First-principles data

formula & symmetry & functional & energy width ΔE of the transparent range above the lowest plasmon resonance [eV] & photon-energy span of the hyperbolic band [eV] & CIELAB chroma & perceptual lightness L* & CIELAB a* & yellowness (b*) \\
\hline
NaBa2N & P-3m1 & r2SCAN+rVV10 & 0.00 & 0.66 & 10 & 55 & 9 & -4 \\
TaO2 & I41/amd & r2SCAN+rVV10 & 1.61 & 1.60 & 24 & 86 & -10 & 22 \\
Li2MgGa & F-43m & r2SCAN & 0.24 & 0.00 & 31 & 70 & -14 & -28 \\
Sr2AcCu3O6 & C2/m & r2SCAN+rVV10 & 0.32 & 1.44 & 18 & 40 & 11 & -14 \\
Li4Mg2Pt3Ge3 & P3m1 & r2SCAN & 0.00 & 0.00 & 53 & 77 & 20 & 49 \\
Y5S7 & C2/m & r2SCAN & 0.16 & 0.54 & 9 & 46 & -1 & -9 \\
ScTiN2 & R-3m & r2SCAN & 0.00 & 0.38 & 29 & 57 & 23 & 17 \\
KBaTa2O6 & Fm-3m & r2SCAN & 2.75 & 0.00 & 41 & 17 & 37 & -18 \\
ordered LiHg0.5Zn0.5 & F-43m & r2SCAN+rVV10 & 0.00 & 0.00 & 12 & 95 & -3 & 11 \\
Hg2InNbF6 & P-31m & r2SCAN+rVV10 & 1.85 & 3.76 & 7 & 76 & 4 & -6 \\
ScCl2 & P-3m1 & r2SCAN+rVV10 & 3.03 & 1.90 & 65 & 62 & 20 & 62 \\
LiHfS2 & R-3m & r2SCAN+rVV10 & 0.88 & 1.20 & 35 & 42 & 32 & -15 \\
CaHf2Se4 & P2/m & r2SCAN+rVV10 & 0.22 & 0.92 & 17 & 55 & -3 & -17 \\
CsNb3S6 & P-31m & r2SCAN & 0.00 & 0.77 & 27 & 56 & 16 & 22 \\
SrGaN & P4/nmm & r2SCAN & 0.00 & 0.31 & 17 & 59 & 11 & 12 \\
Na3Bi4Sb & P4/mmm & r2SCAN+rVV10 & 0.00 & 0.11 & 7 & 94 & -1 & 7 \\
PdAgAl4 & P4/mmm & r2SCAN & 0.00 & 0.00 & 33 & 77 & 30 & 14 \\
CaN2 & C2/c & r2SCAN+rVV10 & 1.35 & 1.61 & 4 & 85 & 4 & 1 \\
CaY2S3 & P-3m1 & r2SCAN & 1.24 & 0.69 & 51 & 81 & -1 & 51 \\
SrPbI & P4/nmm & r2SCAN+rVV10 & 0.00 & 2.14 & 46 & 81 & -4 & 46 \\
BaSrPt & F-43m & r2SCAN & 0.00 & 0.00 & 58 & 80 & -2 & 58 \\
LiSiSb & F-43m & r2SCAN & 0.00 & 0.00 & 1 & 95 & 0.00 & 1 \\
BaSb2Po5 & P4/mmm & r2SCAN & 0.00 & 0.00 & 3 & 97 & 0.00 & 3 \\
LuCBr & C2/m & r2SCAN+rVV10 & 0.33 & 2.24 & 28 & 64 & -6 & 27 \\